First-principles data

formula; space group; method; result
Ti3Ru2Ag; P4/mmm; r2SCAN; "electrons per atom (filled shells, Ti 3d) 2.8; band centre from the Fermi level (filled shells, Ti 3d) -2.34 eV; electrons per atom (filled shells, Ru 4d) 7.4; band centre from the Fermi level (filled shells, Ru 4d) -3.10 eV; electrons per atom (filled shells, Ag 4d) 9.7; band centre from the Fermi level (filled shells, Ag 4d) -5.39 eV"
Cs₂In₂As₂O₇; Imm2, orthorhombic; r2SCAN; "electrons per atom (filled shells, Cs 5p) 5.9; band centre from the valence band top (filled shells, Cs 5p) -7.06 eV; electrons per atom (filled shells, In 5s) 0.6; band centre from the valence band top (filled shells, In 5s) -5.04 eV; electrons per atom (filled shells, In 5p) 0.8; band centre from the valence band top (filled shells, In 5p) -3.18 eV"
Fr₂ThSe₃; C2/m, monoclinic; r2SCAN+rVV10; "electrons per atom (filled shells, Th 6d) 2.2; electrons per atom (filled shells, Th 5f) 0.6; band centre from the valence band top (filled shells, Th 5f) -0.73 eV; electrons per atom (filled shells, Se 4p) 4.8; band centre from the valence band top (filled shells, Se 4p) -1.14 eV"
Y2ScAl; Imm2; r2SCAN; "electrons per atom (filled shells, Y 4d) 2.1; band centre from the Fermi level (filled shells, Y 4d) -1.20 eV; electrons per atom (filled shells, Sc 3d) 1.7; band centre from the Fermi level (filled shells, Sc 3d) -0.94 eV; electrons per atom (filled shells, Al 3p) 2.5; band centre from the Fermi level (filled shells, Al 3p) -1.84 eV"
Ag₂MgTeS₄; Imma, orthorhombic; r2SCAN; "electrons per atom (filled shells, Ag 4d) 9.8; band centre from the Fermi level (filled shells, Ag 4d) -3.51 eV; electrons per atom (filled shells, Te 5s) 2.0; band centre from the Fermi level (filled shells, Te 5s) -11.94 eV; electrons per atom (filled shells, Te 5p) 3.1; electrons per atom (filled shells, S 3p) 4.9"
parakeldyshite (Na2ZrSi2O7); P-1; r2SCAN; "electrons per atom (filled shells, Zr 4d) 1.7; band centre from the valence band top (filled shells, Zr 4d) -3.22 eV; electrons per atom (filled shells, Si 3p) 0.9; band centre from the valence band top (filled shells, Si 3p) -3.91 eV; electrons per atom (filled shells, O 2p) 5.1; band centre from the valence band top (filled shells, O 2p) -2.27 eV"
Ag₃Bi₈S₁₃; C2/m, monoclinic; r2SCAN+rVV10; "electrons per atom (filled shells, Ag 4d) 9.9; band centre from the Fermi level (filled shells, Ag 4d) -4.31 eV; electrons per atom (filled shells, Bi 6s) 1.9; band centre from the Fermi level (filled shells, Bi 6s) -11.57 eV; electrons per atom (filled shells, Bi 6p) 2.2; electrons per atom (filled shells, S 3p) 4.7"
Y₄Rh₉Si₅; R3̄m, rhombohedral; r2SCAN; "electrons per atom (filled shells, Y 4d) 2.0; band centre from the Fermi level (filled shells, Y 4d) -2.65 eV; electrons per atom (filled shells, Rh 4d) 8.4; band centre from the Fermi level (filled shells, Rh 4d) -3.01 eV; electrons per atom (filled shells, Si 3p) 2.7; band centre from the Fermi level (filled shells, Si 3p) -4.23 eV"
Y2Pd5Ga3; Cmc21; r2SCAN; "electrons per atom (filled shells, Ga 4p) 2.2; band centre from the Fermi level (filled shells, Ga 4p) -3.08 eV"
Sc2MgAu4Ga; R-3m; r2SCAN; "electrons per atom (filled shells, Sc 3d) 2.0; band centre from the Fermi level (filled shells, Sc 3d) -2.65 eV; electrons per atom (filled shells, Au 5d) 9.6; band centre from the Fermi level (filled shells, Au 5d) -5.15 eV; electrons per atom (filled shells, Ga 4s) 1.4; band centre from the Fermi level (filled shells, Ga 4s) -6.49 eV"
Mn2(AsO4)(OH); Pnnm; r2SCAN+U; "electrons per atom (filled shells, As 4p) 1.2; band centre from the valence band top (filled shells, As 4p) -6.27 eV; electrons per atom (filled shells, O 2p) 5.1; band centre from the valence band top (filled shells, O 2p) -4.19 eV"
Ag₂HgGeF₈; P2/m, monoclinic; r2SCAN; "electrons per atom (filled shells, Ag 4d) 9.9; band centre from the valence band top (filled shells, Ag 4d) -0.71 eV; electrons per atom (filled shells, Hg 5d) 9.8; band centre from the valence band top (filled shells, Hg 5d) -5.64 eV; electrons per atom (filled shells, Ge 4s) 0.5; band centre from the valence band top (filled shells, Ge 4s) -9.09 eV"
SrPd₃In₂; P6/mmm, hexagonal; r2SCAN; "electrons per atom (filled shells, Pd 4d) 9.4; band centre from the Fermi level (filled shells, Pd 4d) -2.98 eV; electrons per atom (filled shells, In 5s) 1.2; band centre from the Fermi level (filled shells, In 5s) -6.05 eV; electrons per atom (filled shells, In 5p) 2.2; band centre from the Fermi level (filled shells, In 5p) -2.91 eV"
Ba₅Ga₂Ge₇; C2/m, monoclinic; r2SCAN; "electrons per atom (filled shells, Ge 4s) 1.5; band centre from the Fermi level (filled shells, Ge 4s) -8.22 eV; electrons per atom (filled shells, Ge 4p) 3.2; band centre from the Fermi level (filled shells, Ge 4p) -2.60 eV"
TmRu₂Ge₂; I4/mmm, tetragonal; r2SCAN; "electrons per atom (filled shells, Ge 4p) 2.8; band centre from the Fermi level (filled shells, Ge 4p) -3.66 eV"
LaFeC; Fmmm; r2SCAN+rVV10; "electrons per atom (filled shells, C 2p) 3.2; band centre from the Fermi level (filled shells, C 2p) -4.22 eV"